First-principles data

1. Rb$_2$MoO$_6$Se (Pnma): r2SCAN meta-GGA average atomic basin volume of rubidium from Bader analysis 25.3 Å3, average atomic basin volume of molybdenum from Bader analysis 9.2 Å3, average atomic basin volume of selenium from Bader analysis 17.7 Å3, average atomic basin volume of oxygen from Bader analysis 16.2 Å3
2. chalcopyrite MgSiAs$_2$: r2SCAN meta-GGA average atomic basin volume of magnesium from Bader analysis 7.2 Å3, average atomic basin volume of silicon from Bader analysis 13.4 Å3, average atomic basin volume of arsenic from Bader analysis 36.5 Å3
3. Tl$_5$I$_4$Cl (I4): r²SCAN+rVV10 average atomic basin volume of thallium from Bader analysis 33.6 Å3, average atomic basin volume of iodine from Bader analysis 49.0 Å3, average atomic basin volume of chlorine from Bader analysis 33.7 Å3
4. ZnCdO$_2$ (Cm): r2SCAN meta-GGA average atomic basin volume of cadmium from Bader analysis 15.1 Å3, average atomic basin volume of zinc from Bader analysis 10.8 Å3, average atomic basin volume of oxygen from Bader analysis 13.1 Å3
5. SrGeSe$_3$ (P2$_1$/c): r²SCAN+rVV10 average atomic basin volume of strontium from Bader analysis 20.5 Å3, average atomic basin volume of germanium from Bader analysis 15.5 Å3, average atomic basin volume of selenium from Bader analysis 32.9 Å3
6. PdCoCl$_4$ (C2/c): r²SCAN+U+rVV10 average atomic basin volume of cobalt from Bader analysis 10.6 Å3, average atomic basin volume of palladium from Bader analysis 17.1 Å3, average atomic basin volume of chlorine from Bader analysis 26.4 Å3
7. NH$_4$OCl (P2$_1$/c): r²SCAN+rVV10 average atomic basin volume of nitrogen from Bader analysis 11.1 Å3, average atomic basin volume of hydrogen from Bader analysis 2.4 Å3, average atomic basin volume of chlorine from Bader analysis 30.3 Å3, average atomic basin volume of oxygen from Bader analysis 14.6 Å3
8. CrMn3Pt12 (P4/mmm): r2SCAN meta-GGA average atomic basin volume of chromium from Bader analysis 9.3 Å3, average atomic basin volume of manganese from Bader analysis 9.6 Å3, average atomic basin volume of platinum from Bader analysis 16.7 Å3